DFT results

Within VASP (PBE), the Si(111) surface with 2/3 ML CF₃ and 1/3 ML As at a strain of +3% is found to have a surface grafting energy of 0.377 eV per site and an ionisation energy of 6.25 eV.